Crystal  Symmetry  System  Functional  Remark  Ground-state partial charge on tin from Bader analysis [e]  Bader charge difference Δq of Sn (defective minus pristine crystal) [e]
rutile SnO2  P4_2/mnm  oxygen vacancy (V_O), charge 0, atom: Sn with 5 O at 2.07 to 2.08 Å, 2.0 Å from the defect  r²SCAN  the vacancy's electrons may be shared out unevenly  2.12  -0.46